Task: estimate the r2SCAN on r2SCAN+rVV10 geometries result for a free-standing (100) film of 6 cation layers cut from brookite (Pbca) TiO2 (indexed on a 9.2 × 5.4 × 5.1 Å cell, with 1 HF taken up on each face per 28 Å² cell) (remark: not checked against measurements; these methods wrongly put other TiO2 phases below rutile).
Answer: energy relative to bulk rutile (P42/mnm) and isolated HF at 0 K 26.8 meV per cation and bulk energy difference ΔE (parent crystal minus P42/mnm rutile) -28.7 meV per cation